[r2SCAN] oxygen-vacancy–sulfur complex near the interface of an amorphous HfO2 film on amorphous SiO2, depth in a-HfO2 = 1.2 Å, relative to interface 1 (remark: one site in one model; shallow levels aren't counted; the passivant doesn't stay bonded at the defect; the defect moves or rebonds away from this site; includes a wider rearrangement of the stack; a more oxidized form may be more stable): stable charge state at the VBM of amorphous HfO2 = 6 e, charge state of lowest formation energy at the conduction band minimum of amorphous HfO2 = 0.00 e